tetragonal CuMg30MnO32 (#123) was studied in r²SCAN+U, where its Λ50 (r2SCAN+U phonon BTE, 300 K) equals 298.6 nm and its Γ_4ph/Γ_total of heat-carrying phonons at 300 K (r2SCAN+U, BTE) equals 3.2 %.
Within r²SCAN+U, inverse trirutile Cr2WO6 is found to have a Λ50 (r2SCAN+U phonon BTE, 300 K) of 154.9 nm and a Γ_4ph/Γ_total of heat-carrying phonons at 300 K (r2SCAN+U, BTE) of 3.0 %.
Within r²SCAN+U, rhombohedral MnTiO3 (#161) is found to have a Λ50 (r2SCAN+U phonon BTE, 300 K) of 39.6 nm and a Γ_4ph/Γ_total of heat-carrying phonons at 300 K (r2SCAN+U, BTE) of 5.0 %.
cubic Mg3NiO4 (#221) was studied in r²SCAN+U, where its Λ50 (r2SCAN+U phonon BTE, 300 K) equals 197.4 nm, its Γ_4ph/Γ_total of heat-carrying phonons at 300 K (r2SCAN+U, BTE) equals 5.8 % and its Δκ_lat/κ_lat on full isotopic enrichment of every element (r2SCAN+U, 300 K) equals 5.51 %.
Within r²SCAN+U, monoclinic BaSr2Y2Cu2PtO10 (#8) is found to have a Λ50 (r2SCAN+U phonon BTE, 300 K) of 11.8 nm and a Γ_4ph/Γ_total of heat-carrying phonons at 300 K (r2SCAN+U, BTE) of 14.7 %.
monoclinic CrZrO4 (#15) was studied in r²SCAN+U, where its Λ50 (r2SCAN+U phonon BTE, 300 K) equals 20.0 nm and its Γ_4ph/Γ_total of heat-carrying phonons at 300 K (r2SCAN+U, BTE) equals 4.4 %.
Within r²SCAN+U, CuCd2(PO4)2 (P-1) is found to have a Λ50 (r2SCAN+U phonon BTE, 300 K) of 33.1 nm, a Γ_4ph/Γ_total of heat-carrying phonons at 300 K (r2SCAN+U, BTE) of 15.0 % and a κL/κL,bulk for 50 nm grains at 300 K (r2SCAN+U) of 59.7 %.
Within r²SCAN+U, YMoO3 (Pnma) is found to have a Λ50 (r2SCAN+U phonon BTE, 300 K) of 2.8 nm and a Γ_4ph/Γ_total of heat-carrying phonons at 300 K (r2SCAN+U, BTE) of 28.3 %.
Within r²SCAN+U, Li11FeW7O28 (Cm) is found to have a Λ50 (r2SCAN+U phonon BTE, 300 K) of 28.5 nm and a Γ_4ph/Γ_total of heat-carrying phonons at 300 K (r2SCAN+U, BTE) of 12.4 %.
Within r²SCAN+U, monoclinic Na4CuO3 (#9) is found to have a Λ50 (r2SCAN+U phonon BTE, 300 K) of 1.8 nm, a Γ_4ph/Γ_total of heat-carrying phonons at 300 K (r2SCAN+U, BTE) of 25.4 % and a κL/κL,bulk for 50 nm grains at 300 K (r2SCAN+U) of 93.3 %.
triclinic NiVO3 (#2) was studied in r²SCAN+U, where its Λ50 (r2SCAN+U phonon BTE, 300 K) equals 49.8 nm and its Γ_4ph/Γ_total of heat-carrying phonons at 300 K (r2SCAN+U, BTE) equals 4.2 %.
Within r²SCAN+U, olivine FePO4 (#62) is found to have a Λ50 (r2SCAN+U phonon BTE, 300 K) of 41.4 nm and a Γ_4ph/Γ_total of heat-carrying phonons at 300 K (r2SCAN+U, BTE) of 5.2 %.